Simulation summary

SrPbTi2O6 (Pmm2), +1.5% shear strain between [001] and [100] / GGA-PBEsol (remark: without LO-TO splitting) / highest zone-center phonon 717 cm-1
lead zirconium oxide PbZrO3 (Pm-3m), at 5 GPa / GGA-PBEsol (remark: without LO-TO splitting) / highest zone-center phonon 583 cm-1
half-Heusler ScPdSb (F-43m), +1.5% biaxial strain in the (110) plane / SevenNet-l3i5+D3(BJ) (machine-learned potential) (remark: without LO-TO splitting) / highest zone-center phonon 218 cm-1
tungsten arsenide WAs (I41md) / LDA (remark: without LO-TO splitting) / highest zone-center phonon 284 cm-1
NbSiC2 (P63mc), at 10 GPa / PET-OMAD-S (machine-learned potential) (remark: without LO-TO splitting) / highest zone-center phonon 772 cm-1
lithium calcium gallium arsenide LiCaGaAs2 (P3m1), -3.6% biaxial strain in the (0001) plane / SevenNet-l3i5+D3(BJ) (machine-learned potential) (remark: without LO-TO splitting) / highest zone-center phonon 403 cm-1
cadmium mercury zinc sulfide CdHgZnS3 (P3m1) / GGA-PBE (remark: doubtful: the pseudopotential, basis or grid may have caused an error; without LO-TO splitting) / highest zone-center phonon 308 cm-1
yttrium scandium aluminum nitride YScAlN3 (P3m1), +1.5% biaxial strain in the (0001) plane / GGA-PBEsol (remark: without LO-TO splitting) / highest zone-center phonon 642 cm-1
MgAl3 (Cmmm), +1.5% biaxial strain in the (001) plane / GGA-PBEsol (remark: without LO-TO splitting) / highest zone-center phonon 316 cm-1
Co-Pd compound Co2Pd (P-3m1) / MACE-MPA-0 (machine-learned potential) (remark: without LO-TO splitting) / highest zone-center phonon 251 cm-1
Al2TaVO8 (Cm) / GGA-PBEsol (remark: without LO-TO splitting) / highest zone-center phonon 983 cm-1
NaLuO2 (I41/amd) / RPBE (remark: without LO-TO splitting) / highest zone-center phonon 415 cm-1